Calculations on Al4Au2Hf3 in C2/m, No. 12 with DFT-r2SCAN yield a G-modulus of 74.2 GPa, a Young's modulus of elasticity of 189 GPa, a Poisson ratio of 0.27, a ρ of 10.8 g/cm^3, a bulk modulus −V(∂P/∂V) of 136 GPa and a universal elastic anisotropy (AU) of 0.29.
Calculations on ZnAuCu6 in P-6m2, No. 187 with DFT-r2SCAN yield a lightness in the CIE L*a*b* color space of 88, a CIELAB a* of 0.00, a CIELAB yellow-blue coordinate b* of 7 and a C* of 7.
Calculations on Al2Ag10La in Fmmm, No. 69 with DFT-r2SCAN yield a main component Vzz of the EFG tensor at La of -2.34 ×10²¹ V/m², a quadrupole asymmetry parameter for lanthanum of 0.51, an unsigned quadrupole coupling constant (QCC) of La of 11.6 MHz, a highest La NQR frequency of 2.43 MHz, a main component Vzz of the EFG tensor at Al of -0.64 ×10²¹ V/m² and a quadrupole asymmetry parameter for aluminum of 0.96.
With DFT-r2SCAN, we obtain for LaAu3In in Cmcm an occupation n_5s per In atom of 1.4, an EF-referenced center of mass of the occupied In 5s partial DOS of -5.20 eV, an occupation n_5p per In atom of 2.0 and an EF-referenced center of mass of the occupied In 5p partial DOS of -3.62 eV.